First-principles data

Ga monomer on Ta(110) | r²SCAN+rVV10 | nearest-neighbor Ta distance at the lowest-energy site 2.58 Å | elevation above the unadsorbed surface's outermost atom at the energetically lowest site 1.80 Å | net atomic charge from Bader analysis at the most stable site -0.43 e | Hirshfeld spin moment (absolute value) of the adsorbed atom at its global-minimum adsorption site 0.00 μB